Simulation summary

PET-OMat-S (machine-learned potential) gives AgCu8 (space group #139) (remark: without LO-TO splitting) a highest zone-center phonon of 242 cm⁻¹.
PBEsol gives Mn2PtNi9 (space group P4/mmm) a volume of 11.1 Å³ per atom.
r²SCAN predicts that BaSr2Hg4 (space group #71) ((001)-plane biaxial strain: -3%) has a density of states within about 0.2 eV of the Fermi level of 0.724 states/eV per atom, an energy relative to the unstrained cell of 7.754 meV/atom and a mean in-plane stress, positive in tension of -1.236 GPa.
rVV10 gives Pd2AsTe3 (space group #164) a computed band gap of 0.00 eV.
PET-OMat-S (machine-learned potential) predicts that Ta3Nb4Rh6 (space group R-3m) has a lowest optical phonon at the zone centre (negative if imaginary) of 63.09 cm⁻¹.
r2SCAN-L predicts that Hf6ScGaN (space group #156) has a density of states within about 0.2 eV of the Fermi level of 0.882 states/eV per atom.
r²SCAN predicts that ScCuPb (space group #189) has a lattice constant a of 6.881 Å, a lattice constant c of 4.378 Å, a density of 8.761 g/cm³, a mean distance to the nearest neighbour of 2.794 Å, a shortest distance from Pb to its first shell of neighbours of 2.701 Å and a longest distance from Pb to its first shell of neighbours of 2.976 Å.
mBEEF gives AgCu2In4 (space group #166) a density of states within about 0.2 eV of the Fermi level of 0.348 states/eV per atom.
GW (G0W0 from r2SCAN) predicts that W2SSe2Te (space group #156) (+1.6% (0001) biaxial strain, out-of-plane dimension fixed) has a computed band gap of 0.87 eV.
AM05 gives MgMo5Se8 (space group #216) a volume of 21.1 Å³ per atom.
r²SCAN predicts that Co2PtNi (space group #38) ((100)-plane biaxial strain: -3%) has a magnetic moment of 1.25 μB per atom.
LDA gives AgGaSTe (space group #156) (remark: doubtful: it includes the strain energy of another functional's geometry) a formation energy of 0.01 eV per atom.
GLLB-SC gives HfO2 (space group #137) (+1.6% [110] uniaxial strain) an electron effective mass of 1.00 electron masses.
mBJ predicts that Sc2GaAl2N5 (space group I-4m2) (remark: doubtful) has a hole mass (harmonic mean over directions) of 1.101 m_e.
HSE06+D3 predicts that C6H16O4P2 (space group #2) (under an applied pressure of 4 GPa) has a computed band gap of 4.46 eV.
r2SCAN+D3(BJ) predicts that Hf2TiSe6 (space group C2/m) (+1% uniaxial strain along [010]) has a volume of 24.2 Å³ per atom.